[RPBE on rescaled rev-vdW-DF2 geometries] In at one N site 4.3 Å deep in the TiN(100) slab (remark: the same calculation in rev-vdW-DF2 missed its lab check on pure metals; run without spin, though it may be magnetic): E_f(In_N), In reference InH3(g) − 3/2 H2, removed N to NH3(g) − 3/2 H2 = 8.28 eV